First-principles data

Ba₃Pt₈Zn [R3m, No. 160] by DFT (r2SCAN) => electrons per atom (filled shells, Ba 5p) 6.0, band centre from the Fermi level (filled shells, Ba 5p) -12.94 eV, electrons per atom (filled shells, Pt 5d) 9.1, band centre from the Fermi level (filled shells, Pt 5d) -2.78 eV, electrons per atom (filled shells, Zn 3d) 10, band centre from the Fermi level (filled shells, Zn 3d) -6.99 eV
TiRh₄Zn₃ [I4/mmm, No. 139] by DFT (r2SCAN) => reflectance (450 nm) 57 %, reflectance (550 nm) 54 %, reflectance (633 nm) 54 %, reflectance (650 nm) 54 %
RbFeHfTe₃ [P-1, No. 2] by r2SCAN+rVV10 => sizes of spin moments (with spin-orbit coupling, Fe) 2.94 μB, sizes of spin moments (with spin-orbit coupling, Hf) 0.15 μB
VCrAl [P3m1] by DFT (r2SCAN) => Neel temperature 1520 K, mean field temperature 2330 K, Curie Weiss temperature -3470 K, magnon bandwidth 682 meV, fastest magnon speed 190 km/s
YScGa₂ [Amm2, No. 38] by DFT (r2SCAN) => field gradient Vzz (Y) 2.33 ×10²¹ V/m², field gradient's asymmetry (Y) 0.10, field gradient Vzz (Sc) 0.44 ×10²¹ V/m², field gradient's asymmetry (Sc) 0.47, quadrupole coupling size (Sc) 2.33 MHz, highest NQR line (Sc) 0.489 MHz
La₃Ni₂Si₂N₃ [I4/mmm, No. 139] by DFT (r2SCAN) => unscreened plasma energy of free electrons 3.63 eV, least unscreened plasma energy over polarisations 1.74 eV, lowest plasmon 12.75 eV, sunlight absorbed by an opaque piece 61 %, daylight through a 10 nm film 51 %, width of hyperbolic range 0.51 eV
Na₂Ca₃Br₆Cl₂ [R-3m, No. 166] by r2SCAN+rVV10 => distance to the next valence band 0.00 eV
Ba₃Al₂Ge₄ [C2/m, No. 12] by DFT (r2SCAN) => nearest neighbours (Ge–Ge) 2.39 Å, nearest neighbours (Al–Ge) 2.61 Å, nearest neighbours (Ba–Ge) 3.27 Å
ZrZn2Al5 [I4/mmm] by DFT (r2SCAN) => states at the Fermi level 0.41 per eV per atom
NiV₂Te₂O₁₀ [P-1, No. 2] by r2SCAN+U => sizes of spin moments (with spin-orbit coupling, Ni) 1.69 μB
MgNi₂TeO₆ [P2₁/c, No. 14] by r2SCAN+U => mean spins with what they induce (Ni) 2 μB
quaternary Heusler MnCoNiSn [F-43m, No. 216] by DFT (r2SCAN) => elastic constant (C11) 217 GPa, elastic constant (C12) 123 GPa, elastic constant (C44) 110 GPa